First-principles data

According to detailed balance with unit sticking on RPBE//rev-vdW-DF2, I adatom on Si-terminated TaSi₂(101̄2) (remark: the same calculation in rev-vdW-DF2 missed its lab check on binding energies; the surface itself rearranges) has a log₁₀ of the desorption rate coefficient in s⁻¹ at 200 °C of -6.9, a log₁₀ of the desorption rate coefficient in s⁻¹ at 300 °C of -3.3 and a log₁₀ of the desorption rate coefficient in s⁻¹ at 400 °C of -0.7.
According to detailed balance with unit sticking on r2SCAN+rVV10//rev-vdW-DF2, Ru(tmm)(CO)3 adsorbed on Ru/Si-terminated CsCl-type RuSi(110) (tmm: trimethylenemethane) (remark: the same calculation in rev-vdW-DF2 missed its lab check on binding energies) has a log₁₀ of the desorption rate coefficient in s⁻¹ at 200 °C of 10.6, a log₁₀ of the desorption rate coefficient in s⁻¹ at 300 °C of 11.5 and a log₁₀ of the desorption rate coefficient in s⁻¹ at 400 °C of 12.2.